First-principles data

When CH2C(O)CHCO adsorbed on Cu(111) is calculated with rev-vdW-DF2, the shortest C-Cu distance (adsorbate C, surface Cu) is 2.11 Å, the shortest O-Cu distance (adsorbate O, surface Cu) is 2.04 Å, the adsorbate C–H bond length is 1.09 Å, the longest C-C bond length in the adsorbate is 1.49 Å and the max. C-O bond length (adsorbate) is 1.28 Å.